Calculated properties

r2SCAN+rVV10 gives Ca3MoO6 [R-3] an E_form of -2.98 eV atom⁻¹.